First-principles data

We ran DFT-PBEsol on Cd2PI (P3m1) (+3% uniaxial strain along [11-20], other dimensions held) and found that its average nearest-neighbor distance is 2.605 Å, its distance from iodine to the closest atom in its first coordination shell is 2.979 Å and its longest center-to-vertex distance in the I coordination polyhedron is 2.997 Å.
When tetragonal TiNiSi2 (No. 123) (+1.5% biaxial strain in the (110) plane, other dimensions held) is calculated with DFT-PBEsol, the average nearest-neighbor distance is 2.600 Å, the distance from silicon to the closest atom in its first coordination shell is 2.600 Å and the longest center-to-vertex distance in the Si coordination polyhedron is 2.706 Å.
We ran DFT-PBEsol on triclinic CoFe4 (No. 2) (on the lattice of CoCu4) (remark: doubtful) and found that its average nearest-neighbor distance is 2.472 Å and its average of the 12 shortest interatomic distances from the Fe site is 2.509 Å.
When a sheet of Sb4S3Se3 (-1% biaxial strain in its plane) is calculated with DFT-PBE, the average nearest-neighbor distance is 2.585 Å, the vertical distance between the top and bottom atoms is 6.766 Å and the distance from antimony to the closest atom in its first coordination shell is 2.495 Å.